* β-Si3N4(0001) with surface group densities of 6.0 nm⁻² for NH2 and 6.0 nm⁻² for NH, etch step (*N)2SiF2 + COF2(g) → (*N)SiF3 + *N(COF) (COF2 breaking the Si-N back bond; once the site has reacted with 1 HF; the site also has a dative bond to *NH2), 1.50 nm² cell: r2SCAN+rVV10 change in the cell's outward dipole (with the products adsorbed, from the surface before the step) -0.47 e Å
* Si(110), with one H on each top Si atom, etch step (*Si)(*SiH)2SiH + HF(g) + NH3(g) → (*Si)(*SiH)2SiF + H2(g) + NH3(g) (HF replacing H, with NH3 as the proton's relay), 1.25 nm² cell: r2SCAN+rVV10 change in the cell's outward dipole (at the transition state, from the surface before the step) 0.84 e Å, Hirshfeld charge of the reacting Si atom (at the transition state) 0.13 e, Hirshfeld charge of the reacting F atom (at the transition state) -0.22 e, Hirshfeld charge of the reacting N atom (at the transition state) -0.08 e, change in the cell's outward dipole (after the step, with any gaseous product gone, from the surface before the step) -0.10 e Å
* (111) surface of germanium with every outermost atom terminated by a single hydrogen atom, etch step (*Ge)3GeH + HF(g) + H2O(g) → (*Ge)3GeF + H2(g) + H2O(g) (HF replacing H, with H2O as the proton's relay), 1.25 nm² cell: r2SCAN+rVV10 change in the cell's outward dipole (at the transition state, from the surface before the step) 0.02 e Å, Hirshfeld charge of the reacting Ge atom (at the transition state) 0.16 e, Hirshfeld charge of the reacting F atom (at the transition state) -0.23 e, Hirshfeld charge of the reacting O atom (at the transition state) -0.16 e, change in the cell's outward dipole (after the step, with any gaseous product gone, from the surface before the step) -0.21 e Å
* α-cristobalite SiO2(101) with 4.9 single silanols per nm², etch step (*O)SiF3 + MeOH(g) → *OH + SiF3(OCH3)(g) (MeOH breaking the last Si-O back bond; once the site has reacted with 2 HF), 1.63 nm² cell: r2SCAN+rVV10 (remark: the saddle covers only a later part of the step) change in the cell's outward dipole (at the transition state, from the surface before the step) -0.27 e Å
* fluorine-passivated Si0.5Ge0.5(100)-2×1 surface with a single F bonded to every dimer atom, etch step (*Ge)(*GeF)(*Si)SiF + HF(g) → (*GeF)(*Si)SiF2 + *GeH (HF breaking the Si-Ge back bond), at the Si that starts bonded to F at 1.59, Si at 2.35, Ge at 2.39 and Ge at 2.47 Å, whose 2.39 Å bond breaks, 1.22 nm² cell: r2SCAN+rVV10 (remark: one random arrangement of the alloy) change in the cell's outward dipole (at the transition state, from the surface before the step) 0.09 e Å, Hirshfeld charge of the reacting Ge atom (at the transition state) -0.06 e, Hirshfeld charge of the reacting Si atom (at the transition state) 0.27 e, Hirshfeld charge of the reacting F atom (at the transition state) -0.04 e, Hirshfeld charge of the reacting H atom (at the transition state) 0.11 e, change in the cell's outward dipole (with the products adsorbed, from the surface before the step) 0.00 e Å
* AlN(10-10) with each surface Al terminated by one F and each surface N by one H, etch step *AlF + *N + HF(g) + H2O(g) → *AlF-F + *N-H + H2O(g) (HF splitting its H-F bond over AlF and N, with H2O as the proton's relay), 0.93 nm² cell: r2SCAN+rVV10 change in the cell's outward dipole (after the step, with any gaseous product gone, from the surface before the step) -0.08 e Å